| Formula | Symmetry | Case | Theory | Remark | Energy of formation [eV per atom] |
|---|---|---|---|---|---|
| ScHf2Pt3 | P4/mmm | - | PET-OMAD-S (machine-learned potential) | - | -1.04 |
| ZnAl2TiO6 | R3 | - | MACE-MPA-0 (machine-learned potential) | - | -2.81 |
| BaCaZnSn | F-43m | - | PBEsol | - | -0.47 |
| LuNaRb2F6 | I4/m, #87 | - | r2SCAN | - | -3.58 |
| cesium hexafluoroiodate(V) | R-3, #148 | - | r2SCAN | - | -2.07 |
| CuAuTi4 | P4/mmm, #123 | - | PET-OMat-S (machine-learned potential) | - | -0.25 |
| AlPS2TeSe | P1, #1 | 1/1 superlattice | MS2 | doubtful: it includes the strain energy of another functional's geometry | -0.44 |
| chalcopyrite copper aluminum ditelluride | - | - | LDA | - | -0.33 |
| CdKCsO2 | C2/m, #12 | - | N12 | doubtful: it includes the strain energy of another functional's geometry | -1.00 |
| Zn2PdRu | Fm-3m, #225 | - | SCAN | - | -0.19 |
| MoZrS4 | Pm, #6 | - | optB88-vdW | - | -1.24 |
| GaInAsP | I2_12_12_1, #24 | - | r2SCAN | - | -0.42 |
| TiHf3CN2 | I4mm, #107 | - | SG4 | - | -1.36 |
| Zr2Si3C5 | I-4m2, #119 | - | rev-vdW-DF2 | doubtful: it includes the strain energy of another functional's geometry | -0.13 |
| ZnAgRbSe2 | Cmme, #67 | - | HSE06 | - | -0.83 |
| Ni4PtZr | F-43m, #216 | - | N12 | - | -0.51 |
| PtRb2S2 | Immm, #71 | - | HSE06 | - | -1.06 |
| Sn4Ge2SeS5 | Cm, #8 | - | PBEsol | - | -0.39 |
| Al2RhV5 | P-4m2, #115 | - | MACE-MPA-0 (machine-learned potential) | - | -0.30 |
| Li4SrAs2 | R-3m | - | BEEF-vdW | - | -0.87 |
| TlCsGeCl5Br | Imm2, #44 | - | PBEsol | - | -1.20 |
| HfZr3Pt2N2 | P3m1 | - | optB88-vdW | doubtful: it includes the strain energy of another functional's geometry | -1.35 |
| ZnHgS2 | P3m1 | - | LDA | - | -0.57 |
| Pt5PdGe3 | Amm2, #38 | - | PET-OMat-S (machine-learned potential) | - | -0.40 |
| TaTiC | P2_1/m, #11 | - | r2SCAN | - | -0.74 |
| Hg3BeSeTe3 | R3m, #160 | - | r2SCAN | - | -0.21 |
| MgInBr2Cl | P4/mmm | - | LAK | - | -1.59 |
| Rh4Cu3Ge2 | P-3m1, #164 | - | HSE06 | - | -0.40 |
| Cu2VZrGe4 | P4mm, #99 | - | r2SCAN | - | -0.29 |
| Mo2VC | P63/mmc | - | r2SCAN+D3(BJ) | - | 0.04 |
| ScGe2GaSeS4 | Cm | - | MACE-MPA-0 (machine-learned potential) | - | -0.68 |
| Ga2AgPd2Sc | P-3m1, #164 | - | r2SCAN | - | -0.62 |